Calculated properties

| Formula | Space group | System | Theory | Remark | Result |
|---|---|---|---|---|---|
| orthorhombic GaNiV$_{4}$ (010) surface | Cmmm | slab thickness = 12.4 Å | WC | doubtful: it includes the strain energy of another functional's geometry | surface energy per unit area 3.69 J/m2 |
| cubic F$_{6}$TaTl | Fm$\bar{3}$m | Zr$_{Ta}$, 1/4 substitution | DSH | - | largest on-site spin moment 0.436 μB |
| monoclinic Ga$_{7}$P$_{3}$Sb$_{4}$ | Cm | Va$_{Ga}^{0}$ (site 7 of 7), vs. pure elements, 42 atoms/cell | PET-MAD-S 1.6 (machine-learned potential) | - | formation enthalpy 1.72 eV |
| monoclinic K$_{2}$RbSb$_{3}$Sn (010) surface | Cm | slab thickness = 4.3 Å | HSE06 hybrid DFT | - | electron affinity χ 2.66 eV |